According to PBE0@PBE, CaPbTe$_2$ (space group P4/mmm, tetragonal) ((001) biaxial strain, ε = +2.4%) has a calculated band gap of 2.05 eV.
At the PBE0@PBE level, a sheet of SnBiSbTe$_4$ shows a calculated smallest direct gap of 1.554 eV.
According to PET-OMat-S (machine-learned potential), CeYCo$_6$B$_4$ (space group P6/mmm, hexagonal) has an elastic constant C44 of 119.2 GPa.
According to DFT-PBEsol, AuCoAs (space group P$\bar{6}$2m, hexagonal) (external pressure of 5 GPa) has a net moment of 0.28 μB per atom.